Formula, Case, Functional, Remark, Result
reaction MoO2(CH3C(O)CHC(CH2)O)(acac)* → MoO2(acac)* + CH3C(O)CHC(CH2)O* on Mo(321), acac: acetylacetonate, RPBE//rev-vdW-DF2, "the barrier may be far too high, as the path may not begin at the reactant's lowest pose; an earlier saddle may be higher", activation energy from the adsorbed reactant 0.71 eV
loss of CH3O from Al(N(CH3)2)(CH3O)* to give Al(N(CH3)2)* and CH3O* on the Al-terminated (110) surface of Al3Ta, -, rev-vdW-DF2, this method missed its lab check, activation energy from the adsorbed reactant 0.57 eV
the reaction CH3CHCHCH2* → CH2CHCHCH2* + H* on Ir(211), -, r2SCAN+rVV10//rev-vdW-DF2, the same calculation in rev-vdW-DF2 missed its lab check, activation energy from the adsorbed reactant 0.36 eV
surface reaction Ru(CH3NC(CH3)NCH2)_ads → Ru_ads + CH3NC(CH3)NCH2_ads on Ru(10-11), -, optB88-vdW//rev-vdW-DF2, the same calculation in rev-vdW-DF2 missed its lab check; an earlier saddle may be higher, activation energy from the adsorbed reactant 0.47 eV
"loss of one Cl atom from adsorbed SiClCH3 to the surface, forming SiCH3* and Cl*, on Si-terminated TiSi2 (C54) (111)", -, optB88-vdW//rev-vdW-DF2, the same calculation in rev-vdW-DF2 missed its lab check, activation energy from the adsorbed reactant 0.47 eV
Mo(NH2)(HF)F5* → Mo(NH2)F5* + HF* on the Mo/N-terminated β-Mo2N(001) surface, -, optB88-vdW//rev-vdW-DF2, the same calculation in rev-vdW-DF2 missed its lab check, activation energy from the adsorbed reactant 0.14 eV
*SiHI → *SiI + *H over Cu(111), -, RPBE//rev-vdW-DF2, -, activation energy from the adsorbed reactant 0.22 eV
reaction HCl* → Cl* + H* on Al/Ni-terminated NiAl(110) precovered with 8.5 O per nm², periodic surface cell of 0.94 square nanometres, RPBE//rev-vdW-DF2, "the barrier may be too high, as the path starts above the reactants' lowest state; the surface itself rearranges; the layer rearranges into a higher form than its reference, and a lower one may exist; the reactant is unbound in this method, so this means little", activation energy from the adsorbed reactant 0.77 eV
reaction AlH(Cp)* → Al(Cp)* + H* on Al-terminated γ-TiAl(110), -, RPBE//rev-vdW-DF2, -, activation energy from the adsorbed reactant 0.51 eV
"SiClI3* dissociation to SiI3* + Cl* on Si-terminated RhSi(011), a MnP-type structure indexed with b < a < c", -, r2SCAN+rVV10//rev-vdW-DF2, "the same calculation in rev-vdW-DF2 missed its lab check; the path may rise further; only an estimate, as no saddle converged; a reactant or product has no intact minimum", activation energy from the adsorbed reactant 0.16 eV; energy of the activated complex relative to the reactant in the gas phase -0.81 eV
the reaction AlH3(N(CH3)3)* → AlH2(N(CH3)3)* + H* on Al/Ir-terminated IrAl(110), -, rev-vdW-DF2, this method missed its lab check; it probably has a faster way to split, activation energy from the adsorbed reactant 0.16 eV; energy of the activated complex relative to the reactant in the gas phase -3.50 eV
reaction Ru(dmbd)* → Ru* + dmbd* on Al-terminated RuAl(100), "dmbd: 2,3-dimethylbutadiene", optB88-vdW//rev-vdW-DF2, the same calculation in rev-vdW-DF2 missed its lab check; DFT didn't follow the whole path, activation energy from the adsorbed reactant 1.31 eV
the reaction Ni(CH2CHCH2)(CH2CHCH)* → Ni(CH2CHCH2)* + CH2CHCH* on Ni/Si-terminated NiSi(111), -, rev-vdW-DF2, this method missed its lab check, activation energy from the adsorbed reactant 0.04 eV
the reaction CCHCHC* → 2 CHC* on Ni(111), -, RPBE//rev-vdW-DF2, -, activation energy from the adsorbed reactant 1.49 eV
"CCHCHCC(a) → CHCC(a) + CHC(a), CoAl(110), Al/Co termination", -, RPBE//rev-vdW-DF2, -, activation energy from the adsorbed reactant 1.89 eV
splitting of chemisorbed CF3CHCHC(CF3)O into adsorbed CF3CCHC(CF3)O and a hydrogen adatom on Al-terminated θ-CuAl2(001), -, r2SCAN+rVV10//rev-vdW-DF2, the same calculation in rev-vdW-DF2 missed its lab check, activation energy from the adsorbed reactant 1.52 eV; energy of the activated complex relative to the reactant in the gas phase -1.98 eV
elementary step *SiClOC(CH3)(CHC(CH3)(O)) → *acac + *SiCl over NiSi2(111) (Si-terminated), acac: acetylacetonate, rev-vdW-DF2, this method missed its lab check, activation energy from the adsorbed reactant 1.24 eV
the reaction Al(C2H5)2* → Al(C2H5)* + C2H5* on Al/Sc-terminated Al3Sc(111), -, optB88-vdW//rev-vdW-DF2, the same calculation in rev-vdW-DF2 missed its lab check, activation energy from the adsorbed reactant 0.83 eV
reaction cyclo[CCCHCHCH]* → CCHCHCHC* on Si-terminated ZrSi2(021) (axes c < a < b), -, rev-vdW-DF2, this method missed its lab check; the saddle has no imaginary mode on a rigid slab, activation energy from the adsorbed reactant 1.14 eV
reaction Al(N(CH3)2)2(CH3)* → Al(N(CH3)2)(CH3)* + N(CH3)2* on Al-terminated Al3Ti(110), -, optB88-vdW//rev-vdW-DF2, the same calculation in rev-vdW-DF2 missed its lab check, activation energy from the adsorbed reactant 0.80 eV; energy of the activated complex relative to the reactant in the gas phase -1.84 eV
decomposition of chemisorbed or physisorbed Ti(NH3) to surface-bound Ti(NH2) and H on N/Ti-terminated TiN(100), -, r2SCAN+rVV10//rev-vdW-DF2, "the same calculation in rev-vdW-DF2 missed its lab check; the barrier may be too low, as DFT didn't follow the whole path", activation energy from the adsorbed reactant 0.32 eV
the reaction SiI3CH3* → SiI2CH3* + I* on Si-terminated TaSi2(10-12), -, r2SCAN+rVV10//rev-vdW-DF2, the same calculation in rev-vdW-DF2 missed its lab check, activation energy from the adsorbed reactant 0.37 eV; energy of the activated complex relative to the reactant in the gas phase -0.31 eV
Co(CO)(ads) → Co(ads) + CO(ads) on CoSi2(110) with mixed Co/Si termination, -, rev-vdW-DF2, this method missed its lab check, activation energy from the adsorbed reactant 0.56 eV
surface reaction CH3O* → HCHO* + H* on the Si-terminated PtSi(011) surface (axes b < a < c), -, rev-vdW-DF2, this method missed its lab check, activation energy from the adsorbed reactant 1.36 eV